According to PBE+D3(BJ), an ultrathin sheet of Ga₂SeTe (space group #160) (N = 3 layers) (remark: doubtful) has a CBM depth below vacuum of 3.88 eV.
At the r2SCAN level, AlAs₂Ga₂P(100) surface (space group #119) (7.9 Å thick film) shows a CBM depth below vacuum of 4.11 eV.
At the AM05 level, O₃SiZn(100) surface (space group #12) (5.9 Å thick film) shows a CBM depth below vacuum of 4.06 eV.
According to WC, the (11-20) surface of CdZnO2 (space group P3m1) (6.9 Å film) has a CBM depth below vacuum of 4.99 eV.
According to PBE+D3, a (110)-oriented film of AsGa (film thickness ~10 Å) has a CBM depth below vacuum of 4.09 eV.
In the lab, GaSe (phase not stated) shows an electron affinity of 3.35 eV. According to PBE+D4, a sheet of δ-GaSe (space group P63mc) (1 layer) has a CBM depth below vacuum of 3.91 eV.
According to PBEsol, C₂GeSi₂Sn(11-20) surface (space group #156) (3.5 Å thick film) has a CBM depth below vacuum of 4.17 eV.
At the PBE level, the (001) surface of Ag2CO3 (space group P21/m) (5.0 Å film) shows a CBM depth below vacuum of 4.31 eV.